* Pb2SmAl3O8 [Pn-3m], Tl on Pb's site: r²SCAN with HSE06 band edges (remark: further charges may be stable; The perfect crystal gains by a distortion that a defect or a carrier set off in another calculation, so it is probably unstable at 0 K, and these numbers are for the undistorted form) emission width at 300 K (electron capture at charge 0) 0.67 eV
* α-BaSn(PO₄)₂, N replacing O, site 8j at 0.02 0.26 0.31: r²SCAN with HSE06 band edges emission width at 300 K (electron capture at charge 0) 0.81 eV
* ordered CdGe₀.₅Si₀.₅As₂ [I4̄, No. 82], Ge vacancy: r²SCAN+rVV10 with HSE06 band edges (remark: further charges may be stable) emission width at 300 K (hole capture at charge -3) 0.18 eV
* YSc₃O₆ [Ia3̄, No. 206], Zr replacing Y: HSE emission width at 300 K (hole capture at charge 0) 0.67 eV